DFT results

At the DFT-r2SCAN level, Se replacing Cu at the Σ5 [001](210) symmetrical tilt boundary of fcc Cu (one Se atom per 0.14 nm² of boundary, pulled along its normal at 0 K with the lateral lattice held, 30-site bicrystal 3.6 Å across at its narrowest with boundaries 12 Å apart, strain counted from the clean bicrystal's length, tension positive) (remark: a rearranged structure's, as it has already given way in part) shows a normal stress σ at a strain of 12% of 6.9 GPa, a normal stress σ at a strain of 15% of 9.8 GPa, a normal stress σ at a strain of 18% of 12.0 GPa, a normal stress σ at a strain of 21% of 14.0 GPa and a normal stress σ at a strain of 21.75% of 14.5 GPa.